{"formula": "Si vacancy (V_Si) near the SiO2/4H-SiC(11-20) interface", "case": "depth 0.7 Å on the 4H-SiC side of interface 1, 3C+1O coordination", "xc": "TASK", "remark": "one site in one model; the defect moves or rebonds away from this site; includes a wider rearrangement of the stack; the same calculation in HSE06 missed its lab check", "transition level above valence band of 4H-SiC (+2/+1) [eV]": 1.18}